InS (space group R-3m), 2D form, 1L nanosheet by rVV10 => hole mass (harmonic mean over directions) 3.833 m_e